Within optB88-vdW//r2SCAN+rVV10, the reaction Ru(EtCp)2 → C14H17Ru* + H* (by C-H scission; Ru(EtCp)2 = bis(ethylcyclopentadienyl)ruthenium) at a full inhibitor layer of 1-hexyne (bound by BuCCH → C6H9* + ½ H2; 6.1 per nm²) on clean copper (111) surface (in-plane cell area 1.48 nm²) (remark: not checked against measurements; a surface atom is drawn up, over an unknown barrier; from a constrained structure, not a true saddle) is found to have an ETS − E(separated reactants) of 3.90 eV, an activation energy from the adsorbed state of 4.47 eV and a ΔE‡ shift of the TS level by the inhibitor (inhibited − uninhibited, best site on each) of 3.72 eV.
Within r2SCAN+rVV10, wurtzite Zn₀.₆₇Mg₀.₃₃O doped with Y (12.5% of cation sites), charge-compensated by cation vacancies (6.25% of cation sites) (zero stress, one Zn₂₃Mg₁₆Y₆O₄₈ special quasirandom structure (SQS), single-domain) (remark: not checked against measurements) is found to have a piezoelectric stress constant e33 of 1.58 C/m2, a piezoelectric stress constant e31 of -0.71 C/m2, a piezoelectric stress constant e15 of -0.65 C/m2 and an effective piezoelectric stress coefficient e31,f of a clamped film of -1.60 C/m2.
Within RPBE//rev-vdW-DF2, surface-bound CCHCHC on silicon-terminated NbSi₂(10-12) (remark: the same calculation in rev-vdW-DF2 missed its lab check) is found to have a formation energy relative to CH₄(g) and H₂(g) of 5.64 eV.
Within r2SCAN-D4//ωB97X-D3(BJ), the gas-phase ion-pair dissociation e⁻ + SiHClBrI → SiHClI⁺ + Br⁻ + e⁻ (remark: not checked against measurements) is found to have a 0 K thermochemical limit for the reaction of 8.12 eV.
Within HSE06-D3//r2SCAN+rVV10, HBr adsorbed on Si(100)-(2×1) with one OH and one H per dimer, all OH on the same side of the row (coverage 0.85 per nm², reacted: split into Br (unbound) and H (on O), 1 Br-H bond opened) (remark: not checked against measurements; other products may be lower) is found to have a reactive chemisorption energy, gas-phase reference (negative = exothermic) of -0.57 eV.
Within HSE06 on r2SCAN geometries, a Ga atom (bonded to 4 O; 3.71 Å from the defect) at interstitial H (charge -1; as a hydroxyl; nearest metals Ga at 2.4 Å, Ga at 2.4 Å, In at 2.5 Å, In at 2.6 Å and Ga at 3.0 Å) in In-Ga-O in the amorphous phase (In:Ga at. ratio 1:5) (remark: such values missed their lab check; a learned potential made the glass; metals trap two of the electrons, and in HSE06 such forms are almost never as stable as charge +1) is found to have a ⁷¹Ga QCC (C_Q) of 15.1 MHz.
Within RPBE//r2SCAN+rVV10, the reaction O(surface) + 2 HBr(g) → 2 Br(surface) + H2O(g) on initially pristine α-Al₂O₃(0001) after substitution of 2 Br for each of 0.7 O atoms per nm² (1.37 nm² slab cell) (remark: not checked against measurements) is found to have a ΔEr averaged over coverage from 0 to this value of -1.95 eV.
Within rev-vdW-DF2, the reaction Al(N(CH3)2)F2* → AlF2* + N(CH3)2* on Al-terminated γ-TiAl(110) (remark: this method puts whole depositions too far uphill) is found to have a reaction energy for separately adsorbed reactants and products of 0.49 eV.